Formula  Symmetry  Method  Intraband plasma frequency [eV]
ScMg2Sn  I4/mmm  r²SCAN+rVV10, from the optical spectrum  5.18
Er-Fe-Al compound ErFe2Al  No. 51  r²SCAN, from the optical spectrum  3.47